| Crystal | Space group | Case | Functional | Remark | Result |
|---|---|---|---|---|---|
| Zr₆MnBi₂ | P6̄2m, #189 | - | WC | - | magnetic moment 0.09 μB per atom |
| SrCaHgAs₂ (1 1 0) surface | Cmc2₁, #36 | 12.7 Å film | SG4 | doubtful: it includes the strain energy of another functional's geometry | surface energy 0.88 J/m² |
| Ba4CaAg | P4/mmm | (110) surface, 11.6 Å film | r2SCAN+SOC | - | work function 2.29 eV |
| Pt3Ag2 | P1 | Li substituting for Ag (site 3 of 4), 1 in 12 | HSE12 | - | density of states within about 0.4 eV of the Fermi level 0.476 states/eV per atom |
| Mn2HfWO8 | Cmmm | (010) surface, 7.0 Å film | PBEsol | not the ground state | ionization energy 6.16 eV |
| Ni₃AuInBi | P3m1, #156 | - | PBEsol | - | density of states within about 0.4 eV of the Fermi level 0.568 states/eV per atom |
| HfTaS₂Se₂ | Cm, #8 | 2D sheet, 2 layers | HSE06+D3(BJ) | doubtful | work function 4.92 eV |
| La₂RuCo₃ | P6₃/mmc, #194 | - | r2SCAN+SOC | - | density of states within about 0.4 eV of the Fermi level 1.217 states/eV per atom |